{"compound": "ordered Sn0.5Ge0.5Pb2", "space_group": "Cm", "method": "DFT (PBEsol)", "V/N [Å³ per atom]": 36.7}
{"compound": "La5ZnPb3", "space_group": "P63/mcm", "system": "-1.6% biaxial strain in the (0001) plane", "method": "PET-OMAD-S (machine-learned potential)", "V/N [Å³ per atom]": 30.1}
{"compound": "ordered Cu2NiSi0.5Ge0.5O5", "space_group": "Cm", "system": "+2.25% uniaxial strain parallel to [001]", "method": "r2SCAN meta-GGA", "V/N [Å³ per atom]": 11.5}
{"compound": "Cd2GaLiS4", "space_group": "I-4", "system": "+4.5% (001) biaxial strain", "method": "DFT (PBEsol)", "V/N [Å³ per atom]": 22.7}
{"compound": "Cu4Ge2Pd5Sb", "space_group": "P3m1", "method": "PET-OMat-S (machine-learned potential)", "V/N [Å³ per atom]": 15.0}
{"compound": "MgPbSe4Sn2", "space_group": "Cmmm", "method": "HSE06 hybrid DFT", "V/N [Å³ per atom]": 26.0}
{"compound": "MnPtTe", "space_group": "R3m", "method": "r2SCAN meta-GGA", "V/N [Å³ per atom]": 21.0}
{"compound": "ordered GeSe0.5Te0.5", "space_group": "Cm", "system": "+3% (001) biaxial strain", "method": "DFT (PBEsol)", "V/N [Å³ per atom]": 24.9}